DFT results

When Mg6CdZnO8 (P4/mmm) is calculated with HSE06@PBE, the computed widest gap near the Fermi level is 2.888 eV and the computed gap between filled and empty levels is 2.888 eV.
We ran HSE06+D3(BJ) on B$_{2}$Te$_{5}$ (I4/m) and found that its computed widest gap near the Fermi level is 1.349 eV and its computed gap between filled and empty levels is 1.349 eV.
We ran PBE0@PBE on a neutral Cl vacancy in matlockite-type BaClF (supercell of 24 atoms) and found that its computed widest gap near the Fermi level is 5.196 eV, its computed gap between filled and empty levels is 1.783 eV, its net spin moment of the cell is 1 μB and its largest spin moment on one atom is 0.015 μB.
When a neutral native Ge interstitial in Al$_{2}$Ga$_{2}$GeO$_{8}$ (C2/m) (supercell of 26 atoms) is calculated with GGA-PBEsol, the computed widest gap near the Fermi level is 0.999 eV and the computed gap between filled and empty levels is 0.999 eV.
When GeN$_{8}$Si$_{5}$ (Cc) is calculated with HSE, the computed widest gap near the Fermi level is 5.850 eV and the computed gap between filled and empty levels is 5.850 eV.
When AgBiK$_{2}$ (Cmcm) is calculated with rSCAN, the computed widest gap near the Fermi level is 0.988 eV and the computed gap between filled and empty levels is 0.988 eV.
When Cl substituting for S (site 2 of 4) in Mg6S4SeTe (P3m1) (1 in 16) is calculated with GGA-PBEsol (remark: doubtful: the moment doesn't fit the electron count, so bands are partly filled on this k-mesh), the computed widest gap near the Fermi level is 1.052 eV and the computed gap between filled and empty levels is 0.000 eV.
We ran HSE on Sb substituting for S (next to 3 Hg and 1 Zn) in MgHgZn2S4 (P3m1) (1 in 16) (remark: doubtful) and found that its computed widest gap near the Fermi level is 0.831 eV, its net spin moment of the cell is 0.000 μB and its largest spin moment on one atom is 0.000 μB.